Calculated properties

Within rev-vdW-DF2, Br* on Mo(321) (remark: this method missed its lab check) is found to have an adsorption energy, with more negative values meaning stronger binding of -4.24 eV and a formation energy (reference species: HBr(g), H2(g)) of -2.56 eV.
the surface reaction Al(CH3CH(CH2)CH3)F2(ads) → Al(CH3CH(CH2)CH3)F(ads) + F(ads) on aluminum-terminated Al3Ti(110) was studied in rev-vdW-DF2 (remark: this method missed its lab check), where its forward activation barrier from the adsorbed reactant equals 0.61 eV and its apparent activation energy relative to the gas-phase reactant equals -1.38 eV.
Within ωB97M-V//ωB97X-D3(BJ), the gas-phase dissociative ionization e⁻ + ZnCl2(OMe2) → ZnCl2⁺ + Me2O + 2 e⁻ (remark: not checked against measurements) is found to have a thermodynamic threshold energy at 0 K of 12.46 eV.
the transition state in the aqueous cleavage of the Si-N bond of Si(CH3)3-NHSiH3 (a cluster model of SiCN) by water (3 further explicit waters, in pure water, direct path with no adduct; at this point: Si-O forms, Si-N breaks and H transfer) was studied in B3LYP-D4/C-PCM, where its Si(central)–N(leaving) bond length equals 1.949 Å, its imaginary frequency (absolute value) equals 101 1/cm, its bond-forming Si–O distance equals 2.503 Å and its angle between the forming bond and the leaving-group bond equals 173 °.
Within optB88-vdW//rev-vdW-DF2, the reaction NH* + O* → OH* + N* on Si-terminated CoSi2(111) precovered with 5.4 SiCl per nm² (simulation cell of 1.12 nm² in the surface plane) (remark: the same calculation in rev-vdW-DF2 missed its lab check on clean surfaces' barriers; the products may have a lower form, or attract; only an estimate, as no saddle converged; the top lies below the separated reactants or products) is found to have a reverse barrier height, E_b,rev, from products at infinite separation on the surface of -0.23 eV.
Within binary-encounter-Bethe (BEB) theory on Hartree-Fock orbitals with an ωB97M-V threshold, gaseous CrO2I2 (name: diiododioxochromium) (remark: not checked against measurements; its ionization threshold is unsure; Hartree-Fock's electronic state may differ from DFT's) is found to have a 10 eV total electron ionisation (EI) cross-section of 0.0779 Å², a 12 eV total electron ionisation (EI) cross-section of 0.817 Å², a 15 eV total electron ionisation (EI) cross-section of 2.86 Å², a 20 eV total electron ionisation (EI) cross-section of 6.22 Å², a 30 eV total electron ionisation (EI) cross-section of 10.6 Å² and a 50 eV total electron ionisation (EI) cross-section of 13.8 Å².
An inhibitor layer of acetylacetone (enol) (bound by Hacac + H* → C5H7O2* + H2) on Si(100) (2×1) reconstructed surface with every dimer atom capped by one H (lateral cell area: 1.18 nm²) was studied in ωB97M-V//r2SCAN+rVV10 (remark: r2SCAN+rVV10 missed its lab check on layers' densities and losses; this layer may not form), where its reaction energy per molecule for raising the grafting density from 0 to 0.8 nm⁻² equals -0.39 eV, its reaction energy per molecule for raising the grafting density from 0.8 to 1.7 nm⁻² equals -0.36 eV, its reaction energy per molecule for raising the grafting density from 1.7 to 2.5 nm⁻² equals -0.65 eV, its reaction energy per molecule for raising the grafting density from 2.5 to 3.4 nm⁻² equals -0.35 eV and its reaction energy per molecule for raising the grafting density from 3.4 to 4.2 nm⁻² equals 0.23 eV.
gaseous AlF2I (name: difluoroiodoaluminium) was studied in r2SCAN-D4//ωB97X-D3(BJ), where its adiabatic ionization potential equals 10.17 eV.
Within r2SCAN meta-GGA, SrPt2Cd4 in No. 136 (r²SCAN geometry) is found to have a ⟨v_F⟩ of 8.98 ×10⁵ m/s.
Within LAK ΔSCF on r2SCAN geometries, a low-density amorphous structure of InGaZnO4 at 5.24 grams per cubic centimetre (quenched sample no. 7, free of defects) (remark: such values missed their lab check; a learned potential made the glass) is found to have an avg. O 1s − In 3d BE separation shift (sample minus In2O3 crystal) of 0.32 eV, an average O 1s − Ga 2p core-level binding energy difference minus that of crystalline β-Ga2O3 of -0.10 eV and an avg. O 1s − Zn 2p BE separation shift (sample minus ZnO crystal) of -0.07 eV.
Al(CH3CH(CH2)CH3)3Cl* → Al(CH3CH(CH2)CH3)2Cl* + CH3CH(CH2)CH3* on the Al/Sc-terminated Al3Sc(111) surface was studied in rev-vdW-DF2, where its Al–C distance in the transition state, breaking bond equals 3.17 Å, its abs(ν_imag) at the TS, rigid slab equals 45 1/cm, its total net Bader charge of the adsorbed species in the TS geometry equals -0.96 e and its zero-point vibrational energy correction to the forward reaction barrier equals 0.01 eV.
layered hexagonal (held flat) GaN with Sc on 50% of the cation sites (stress-free, one quasi-random Ga24Sc24N48 cell) was studied in DFT (PBEsol), where its lattice parameter a equals 3.520 Å and its c-axis length equals 4.488 Å.
Within r2SCAN meta-GGA, H bound to the C vacancy in Ti2AlC in No. 194 (H coordinated by 6 Ti) is found to have a closest H-Ti contact of 2.18 Å and an off-center displacement of H from the vacancy at the nearest ideal C site of 0.00 Å.
Ir on Ta's site in amorphous Ta39Al14N47 (mean over sites) was studied in RPBE on r2SCAN geometries (remark: not checked against measurements; a learned potential made the glass), where its substitution energy relative to bulk Ir and bulk Ta equals 2.08 eV.
the second transition state in the aqueous cleavage of the Si-Si bond of Si(OSiH3)2(SiH3)-SiH3 (a cluster model of silicon under its native oxide) by HF (3 further explicit waters, etchant at 1 mol/L, associative path; at this point: Si-Si breaks and 2 H transfers) was studied in B3LYP-D4/C-PCM, where its internuclear distance of the scissile Si–Si bond to the leaving group equals 3.475 Å and its imaginary frequency (absolute value) equals 84 1/cm.
the reaction OSiO* → SiO* + O* on Al/Co-terminated CoAl(110) was studied in harmonic transition-state theory on optB88-vdW//rev-vdW-DF2 (remark: the same calculation in rev-vdW-DF2 missed its lab check on barriers), where its log10 of the forward rate coefficient in s⁻¹ at 200 °C equals 8.0, its log10 of the forward rate coefficient in s⁻¹ at 300 °C equals 8.9, its log10 of the forward rate coefficient in s⁻¹ at 400 °C equals 9.5 and its log10 of the reverse reaction rate per site in s⁻¹ at unit coverages and 300 °C equals 10.3.